OH-terminated amorphous SiO₂ (4.1 OH nm⁻²), reaction O-H* + MoO2Cl2 → O-MoO2Cl* + HCl at a full inhibitor layer of benzoic acid (bound by PhCOOH + OH* → C7H5O2* + H2O; 3.4 per nm²), less one molecule per cell,, 1.45 nm² cell, gas at 10 Pa; transition-state theory on ωB97M-V//r²SCAN+rVV10 (remark: not checked against measurements; one patch of a glass that a learned potential made; the slab has a lower form; with estimated vibrations); Arrhenius activation energy of the reaction from the adsorbed state at 400 °C: 1.03 eV